Computed values

With PBEsol ΔSCF on r2SCAN+rVV10 geometries, we obtain for an N atom (in C12H29N3Ta; bonded to 2 C and Ta; N-C 1.47 to 1.48 Å, N-Ta 2.03 Å) of the adsorbed product of the step O-H* + Ta(NtBu)(NEt2)3 → O-Ta(NtBu)(NEt2)2* + HNEt2 on hydroxylated monoclinic ZrO2(-111), with 4.5 bridging OH per nm² (coverage 0.75 per nm²) (remark: its lab check passed, but had no case like this; the product may have lower forms) a N 1s core-level binding energy (CLBE, from the surface's pre-adsorption vacuum level, aligned to one measured peak) of 402.77 eV.

Calculations on an N atom (in F4H3N2W; bonded to 2 H, N and W) of the adsorbed product of the step O-WF5* + N2H4 → O-WF4(NHNH2)* + HF (earlier: WF6 binds at O-H and loses F as HF) on α-cristobalite SiO2(101) with 4.9 single silanols per nm² (coverage 0.61 per nm²) with r2SCAN ΔSCF on r2SCAN+rVV10 geometries (remark: its lab check passed, but had no case like this; the product may have lower forms) yield a N 1s core-level binding energy (CLBE, from the surface's pre-adsorption vacuum level, aligned to one measured peak) of 407.69 eV.

With r2SCAN ΔSCF on r2SCAN+rVV10 geometries, we obtain for an N atom (bonded to 2 C and Si, and to Ga of the surface) of intact adsorbed SiMe3(NMe2) on bare β-Ga2O3(010) (coverage 0.73 per nm²) (remark: its lab check passed, but had no case like this; the surface is metastable, as it has a lower form) a N 1s core-level binding energy (CLBE, from the surface's pre-adsorption vacuum level, aligned to one measured peak) of 405.59 eV.

Calculations on a surface N atom (bonded to Si, and to Ta of the adsorbate; accepting an H bond from N; level with the adsorbate-free surface's top heavy atom) beside the adsorbed product of the step N-H* + TaCl5 → N-TaCl4* + HCl on β-Si3N4 (0001) facet functionalized with NH2 at 6.0/nm² and NH at 6.0/nm² (θ = 0.67 nm⁻²) with PBEsol ΔSCF on r2SCAN+rVV10 geometries (remark: its lab check passed, but had no case like this; the product may have lower forms) yield a N 1s core-level binding energy (CLBE, from the surface's pre-adsorption vacuum level, aligned to one measured peak) of 400.59 eV and a N 1s CLS relative to the substrate component of 0.04 eV.

Calculations on a surface N atom (bonded to 4 Al; 0.1 Å below the adsorbate-free surface's top heavy atom) beside intact adsorbed W(CO)6 on bare, unpassivated (10-10) AlN (θ = 1.08 nm⁻²) with r2SCAN ΔSCF on r2SCAN+rVV10 geometries (remark: its lab check passed, but had no case like this; at best metastable, as a reacted form is lower; a bond of the surface opens) yield a N 1s core-level binding energy (CLBE, from the surface's pre-adsorption vacuum level, aligned to one measured peak) of 401.07 eV, a N 1s CLS relative to the substrate component of -0.04 eV, a N 1s CLS in the initial-state approximation, relative to the substrate peak of -0.15 eV and a relaxation contribution to the N 1s chemical shift with respect to the substrate peak of 0.11 eV.

With HSE06 ΔSCF on r2SCAN+rVV10 geometries, we obtain for an N atom (bonded to 2 H and C, and to Ti of the surface) of intact adsorbed aniline on clean anatase TiO2(101) (θ = 0.86 nm⁻²) a N 1s core-level binding energy (CLBE, from the surface's pre-adsorption vacuum level, aligned to one measured peak) of 405.78 eV.

Calculations on an N atom (in C6H18N3Sn; bonded to 2 C and Sn, and to Cu of the surface) of reacted Sn(NMe2)4 (split into C6H18N3Sn (on Cu) and C2H6N (on Cu)) on uncovered (111) face of copper (θ = 0.67 nm⁻²) with r2SCAN ΔSCF on r2SCAN+rVV10 geometries (remark: its lab check passed, but had no case like this; other products may be lower) yield a N 1s binding energy (referenced to the Fermi level, calibrated to one measured line) of 397.90 eV.

Calculations on a surface N atom (bonded to 5 Ti, and to C of the adsorbate; level with the adsorbate-free surface's top heavy atom) beside intact adsorbed COS on bare, unpassivated (100) TiN (θ = 0.86 nm⁻²) with RPBE ΔSCF on r2SCAN+rVV10 geometries (remark: its lab check passed, but had no case like this) yield a N 1s binding energy (referenced to the Fermi level, calibrated to one measured line) of 397.89 eV and a N 1s CLS relative to the substrate component of 0.67 eV.

Calculations on a surface N atom (bonded to H and Si, and to In of the adsorbate; level with the adsorbate-free surface's top heavy atom) beside the adsorbed product of the step N-H* + InMe3 → N-InMe2* + CH4 on Si(100)-(2×1), with one NH2 and one H on each dimer, and every NH2 on the same side of the row (coverage 0.85 per nm²) with PBEsol ΔSCF on r2SCAN+rVV10 geometries (remark: its lab check passed, but had no case like this; the product may have lower forms) yield a N 1s core-level binding energy (CLBE, from the surface's pre-adsorption vacuum level, aligned to one measured peak) of 400.87 eV.

With r2SCAN ΔSCF on r2SCAN+rVV10 geometries, we obtain for an N atom (in C8H24HfN4; bonded to 2 C and Hf; one of 3 alike) of reacted Hf(NMe2)4 (turned into C8H24ClHfN4 (with Cl from the slab, on Si)) on Si0.5Ge0.5(100)-(2×1) with the dangling bond of every dimer atom saturated by one Cl (θ = 0.82 nm⁻²) (remark: its lab check passed, but had no case like this; one random arrangement of the alloy; other products may be lower) a N 1s core-level binding energy (CLBE, from the surface's pre-adsorption vacuum level, aligned to one measured peak) of 402.75 eV.

Calculations on an N atom (bonded to 5 Ti at 2.05 to 2.10 Å; 2.2 Å from the defect's centre; 4.2 Å into the electrode from the electrode's outer plane) at a Ti vacancy (4.2 Å into the electrode from the electrode's outer plane) in a stack of O-enriched TiN(001)/monoclinic HfO2(010)/TiN(001) heterostructure (O excess of 3.7 nm⁻²) with PBEsol ΔSCF on r2SCAN geometries (remark: atoms' shifts narrowly missed their lab check; one small model of the interface) yield a N 1s BE (vs. E_F, calibrated to one measured line) of 396.80 eV, a N 1s core-level shift (CLS) referenced to the mean binding energy within the electrode in the absence of the defect of -0.58 eV, a N 1s initial-state shift with respect to the average binding energy in the electrode interior of the defect-free stack of -0.53 eV and a total minus initial-state N 1s core-level shift, both measured from the mean line inside the electrode in the defect-free model of -0.05 eV.

Calculations on an N atom (in C9H17N2Zr; bonded to 2 C and Zr, and to In of the surface) of the adsorbed product of the step O-H* + ZrCp(NMe2)3 → O-Zr(C5H5)(NMe2)2* + HNMe2 on hydroxylated cubic bixbyite In2O3(111) (3.4 bridging OH/nm²) (θ = 0.56 nm⁻²) with r2SCAN ΔSCF on r2SCAN+rVV10 geometries (remark: its lab check passed, but had no case like this; the product may have lower forms) yield a N 1s core-level binding energy (CLBE, from the surface's pre-adsorption vacuum level, aligned to one measured peak) of 402.73 eV.

With r2SCAN ΔSCF on r2SCAN+rVV10 geometries, we obtain for an N atom (in C8H24N4Ta; bonded to 2 C and Ta; one of 2 alike) of the adsorbed product of the step O-H* + Ta(NMe2)5 → O-Ta(NMe2)4* + HNMe2 on hydroxylated monoclinic HfO2(001), with 7.6 bridging OH per nm² (coverage 0.95 per nm²) (remark: its lab check passed, but had no case like this; the product may have lower forms) a N 1s core-level binding energy (CLBE, from the surface's pre-adsorption vacuum level, aligned to one measured peak) of 402.81 eV.